Simulation summary

Q: What does GGA-PBEsol give for a single Si adatom on V(110)?
A: The distance to the nearest V atom (at its lowest site) is 2.34 Å, the height above the clean surface's outermost atom (at its lowest site) is 1.57 Å, the Bader charge (at its lowest site) is -0.69 e and the magnitude of its Hirshfeld spin moment (at its lowest site) is 0.00 μB.